Computed values

When a neutral missing carbon atom (VC) in orthorhombic Hf$_3$GaC (hafnium gallium carbide) (Cmcm, No. 63) (30-atom supercell) is calculated with DFT (PBEsol), the mean density of states in a window of roughly ±0.4 eV centred on E$_F$ is 0.623 states/eV per atom.
We ran DFT-LDA on neutral antisite carbon on the nitrogen sublattice (CN) (next to 6 Nb) in trigonal Nb$_2$Ta$_3$C$_2$N$_3$ (P3m1, No. 156) (40-atom supercell) and found that its mean density of states in a window of roughly ±0.4 eV centred on E$_F$ is 0.476 states/eV per atom.